Simulation summary

DFT (LDA) predicts that Co5Al3 (Im-3m) has a magnetic moment of 0.27 μB per atom.
WC predicts that Ru3Ga (Fm-3m) has a magnetic moment of 0.33 μB per atom.
PBEsol+SOC predicts that Fe2Co3Ni (C2/m) has a magnetic moment of 1.75 μB per atom.
OFR2 predicts that Cu3AgBr4Cl4 (C2/m) has a magnetic moment of 0.21 μB per atom.